{"compound": "GaS3Sc4", "space_group": "#139", "method": "anisotropic Eliashberg theory in r2SCAN", "r2SCAN superconducting critical temperature from the anisotropic Eliashberg equations with any spin–orbit coupling (SOC) correction applied [K]": 0.0}
{"compound": "As4GeSnZn2", "space_group": "#82", "method": "AMSET without the carriers' screening of phonons (r2SCAN's bands fitted to HSE06's, with spin-orbit coupling)", "AMSET-predicted Seebeck coefficient α at 900 K for 10¹⁹ cm⁻³ electron doping [μV/K]": -169, "polar optical phonon scattering rate of electrons in the pure crystal at 900 K [per ps]": 14.3, "relative contribution of polar optical phonons to electron scattering in the pure crystal at 900 K [%]": 83, "AMSET n-type conductivity at 900 K for n = 10¹⁹ cm⁻³ [S/cm]": 700}
{"compound": "Ba2O6TeZn", "space_group": "#225", "method": "r²SCAN", "formation energy from the elements [eV atom⁻¹]": -2.21}
{"compound": "Al3AuTa2", "space_group": "#194", "method": "PBEsol", "average volume per atom [A^3/atom]": 15.6}
{"compound": "O3YZr", "space_group": "#5", "method": "r²SCAN", "r2SCAN-BTE κ_l ∥ a at 300 K [W/(m·K)]": 2.78, "κ_lat,b (300 K, BTE, r2SCAN) [W/(m·K)]": 2.65, "phonon thermal conductivity along the c axis at 300 K from r2SCAN Boltzmann transport calculations [W/(m·K)]": 2.72, "phonon mean free path at which the normalized cumulative κ_L reaches 0.5 (BTE with r2SCAN, T = 300 K) [nm]": 42.1, "direction-averaged phonon thermal conductivity of the isotopically pure crystal at 300 K from the Boltzmann transport equation with r2SCAN [W/(m·K)]": 2.66, "relative weight of four-phonon processes in the scattering of heat-conducting phonons at 300 K (r2SCAN Boltzmann transport) [%]": 13.0}
{"compound": "Ga2O4V", "space_group": "#74", "method": "r²SCAN", "highest magnetic moment on any atom [Bohr magnetons]": 2.08, "magnetization [T]": 0.00, "energetic preference for ferromagnetism over the lowest-lying alternative ordering [meV per magnetic atom]": -115}
{"compound": "Ag2HgSiTe2Se2", "space_group": "C2", "method": "r2SCAN+rVV10", "average volume per atom [A^3/atom]": 27.6}
{"compound": "As2O8Zn3", "space_group": "#14", "system": "gap: HSE06, wavelength: 589, thickness: 500", "method": "r2SCAN with independent particles and HSE06's gap, where absorption reaches 1 per μm", "remark": "by direct transitions alone, 0.72 eV above the indirect gap", "threshold energy hν for an absorption coefficient of 1 per micron [eV]": 5.14}
{"compound": "Au3GaPd4", "space_group": "#139", "method": "r2SCAN+rVV10", "current spin polarisation (positive for majority spin) [%]": 0.00, "√⟨v_F²⟩ [10⁵ m/s]": 7.86, "minimum plasma energy ħω_p over all directions [eV]": 4.05, "resistivity scaling figure of merit ρ_0 × λ [10⁻¹⁶ Ω m²]": 24.3, "(ρλ)_min (best transport axis) [10⁻¹⁶ Ω m²]": 23.5, "resistivity–mean free path product along the least favorable axis [10⁻¹⁶ Ω m²]": 24.7}
{"compound": "Ta3Si", "space_group": "P42/n", "system": "(210) surface", "method": "r²SCAN", "γ_surf [J/m^2]": 2.77}
{"compound": "Mg5CdS6", "space_group": "P31m", "method": "HSE06", "calculated direct gap E_g^dir [eV]": 4.07}
{"compound": "N4ScZr3", "space_group": "#166", "system": "spin-orbit: if heavy", "method": "linear response in r2SCAN", "electron-phonon coupling strength": 0.71}
{"compound": "In2IrSr", "space_group": "#63", "system": "(010) face", "method": "r²SCAN", "γ_surf [J/m^2]": 0.73}
{"compound": "In4Pd2Sc", "space_group": "#123", "method": "r²SCAN", "density [g/cm³]": 8.33, "formation energy ΔE_cp relative to the most competing phases [meV per atom]": 19, "energy of cohesion [eV atom⁻¹]": 3.69, "total DOS at the Fermi energy [per eV per atom]": 0.37}
{"compound": "Heusler Cu2InSc", "space_group": "#225", "method": "r2SCAN+rVV10", "shear modulus [GPa]": 55, "elastic modulus [GPa]": 142}
{"compound": "CaCdSSe", "space_group": "#156", "method": "HSE06", "calculated direct gap E_g^dir [eV]": 1.70, "calculated E_g (with SOC) [eV]": 1.66}